Computed values

| Compound | Space group | Case | Theory | Substitution energy [eV] |
|---|---|---|---|---|
| GeS2 | I-42d | Si substituting for S, 1 in 20 | DFT-HSE06 | 2.58 |